Within PBEsol, neutral interstitial H in Mg6O8Ti in Fm-3m, #225 (calculated in a cell of 30 atoms) is found to have a calculated widest gap near the Fermi level of 3.892 eV and a calculated gap between filled and empty levels of 0.000 eV. A neutral Sb interstitial in Ga3Al3As4Sb2 in P3m1 (48-atom cell) was studied in PBEsol, where its calculated gap between filled and empty levels equals 0.000 eV. AuPt3Sb8 in R-3, #148 was studied in r²SCAN, where its density of states within about 0.4 eV of the Fermi level equals 0.289 states/eV per atom. A neutral native O interstitial in Ba3O9SnTi2 in Cmm2, #35 (calculated in a cell of 30 atoms) was studied in PBEsol, where its calculated widest gap near the Fermi level equals 2.404 eV and its calculated gap between filled and empty levels equals 2.404 eV. InO6ScZn3 in R3m, #160 was studied in r2SCANh, where its calculated widest gap near the Fermi level equals 2.716 eV and its calculated gap between filled and empty levels equals 2.716 eV. Nb2Mn3Pd in P63/mmc was studied in TM, where its density of states within about 0.4 eV of the Fermi level equals 0.959 states/eV per atom. The (11-20) surface of YCo2Zn in R3m (6.0 Å film) was studied in HSE06 (remark: doubtful: it includes the strain energy of another functional's geometry), where its surface energy equals 1.43 J/m2. Within PBEsol, AlO4V in Fd-3m, #227 is found to have a hole mass (harmonic mean over directions) of 1.398 m_e. Within PET-MAD-S 1.6 (machine-learned potential), a neutral Ge vacancy (next to 1 Ge, 3 Pd and 5 Zr) in Ge2PdZr2 in C2/m, #12 (30-atom supercell, referenced to the pure elements) is found to have a formation energy of 1.81 eV. a (110)-oriented IrY8Zn2 surface in C2/m, #12 (d_slab = 9.6 Å) was studied in r²SCAN, where its mean distance to the nearest neighbour equals 2.836 Å, its distance between the film's outermost nuclei equals 9.184 Å and its shortest distance between two atoms equals 2.703 Å. Within LDA, a (100)-oriented IrNiO6Sr2 surface in I4/m, #87 (d_slab = 8.2 Å) (remark: doubtful) is found to have a work function of 5.28 eV. Within HISS, a (110)-oriented Ga2HfZr surface in I41md, #109 (d_slab = 4.1 Å) (remark: doubtful: it includes the strain energy of another functional's geometry) is found to have a surface energy of 1.90 J/m2. Within LDA, a neutral Sb vacancy (site 1 of 4) in Ga3InSb4 in Pm, #6 (calculated in a cell of 32 atoms) (remark: doubtful) is found to have a net spin moment of the cell of 0.484 μB and a largest spin moment on one atom of 0.122 μB. Within HISS, a C-on-N substitution in NPdVZr2 in P4/mmm, #123 (1 out of 6) (remark: doubtful: the cells may be in different spin or electronic states, so their differences needn't come from the stated change) is found to have a density of states within about 0.4 eV of the Fermi level of 0.367 states/eV per atom and a net spin moment of the cell of 14.39 μB. Within r²SCAN, a neutral Zn vacancy in CaZnSn in F-43m (24-atom cell) is found to have a density of states within about 0.4 eV of the Fermi level of 0.250 states/eV per atom. N4YZr3 in Cmmm, #65 was studied in HSE06, where its density of states within about 0.4 eV of the Fermi level equals 0.237 states/eV per atom. Within r²SCAN, a (100)-oriented CdCs2GeTe4 surface in I-42m, #121 (d_slab = 13.5 Å) is found to have an ionization potential of 5.29 eV. Within PBEsol+DMFT, AsGeNiZr in P4/nmm, #129 is found to have a largest lasting moment of a d shell in the paramagnet of 0.135 μB, a largest instantaneous moment of a d shell of 0.979 μB and a mass enhancement of the quasiparticles of 1.235. Within HSE06, InMgPd2 in P4/mmm, #123 (remark: doubtful: it includes the strain energy of another functional's geometry) is found to have an energy of mixing from Pd3In and Mg3In in the Pm-3m structure of -403.5 meV/atom. The (100) surface of Sr2Ag2In in C2/c (20.5 Å film) was studied in r²SCAN, where its work function equals 2.40 eV. AgSSeY in P21, #4 was studied in LDA, where its calculated smallest direct gap equals 0.905 eV. Within r²SCAN, a (110)-oriented HfIrPdSc surface in F-43m, #216 (d_slab = 6.9 Å) is found to have a work function of 3.97 eV. Ge2Ir in Fm-3m, #225 was studied in r²SCAN, where its lattice constant a equals 5.919 Å. MoO8VW2 in Cmm2, #35 was studied in HSE06, where its density of states within about 0.4 eV of the Fermi level equals 0.214 states/eV per atom. a (110)-oriented Au2PdSb2Sn2 surface in C2/m, #12 (d_slab = 11.9 Å) was studied in HSE06, where its calculated band gap equals 0.00 eV. W substituting for Ti in TiCuAl2 in Cm (1 in 9) was studied in mBEEF, where its density of states within about 0.4 eV of the Fermi level equals 0.600 states/eV per atom. a (110)-oriented NbSi4Ti surface in F222, #22 (d_slab = 8.3 Å) was studied in r²SCAN (remark: doubtful: it includes the strain energy of another functional's geometry), where its surface energy equals 2.48 J/m2. Within PBEsol, neutral antisite B on the C sublattice in BCPdY in P4/nmm, #129 (32-atom supercell, referenced to the pure elements) is found to have a formation energy of 1.20 eV. Within MS0, a (100)-oriented GaIn5P6 surface in C2, #5 (d_slab = 12.3 Å) is found to have an electron affinity of 3.78 eV. Within r²SCAN, B3Ru2 in P63/mmc, #194 (remark: doubtful: the k-mesh, or the interpolation on it, may be too coarse) is found to have a density of states within about 0.4 eV of the Fermi level of 0.200 states/eV per atom. Within SOGGA, Nb substituting for Ta (14-fold site) in Zr2Ta3Ge4 in P21/c (1 in 12) is found to have a density of states within about 0.4 eV of the Fermi level of 0.381 states/eV per atom. Within PBEsol, Au3BaSi in R3m, #160 (remark: doubtful: the cell is unstable against strain in DFT) is found to have an elastic constant C11 of 117.8 GPa, an elastic constant C12 of 109.4 GPa, an elastic constant C13 of 58.70 GPa, an elastic constant C33 of 97.05 GPa and an elastic constant C44 of -2.87 GPa.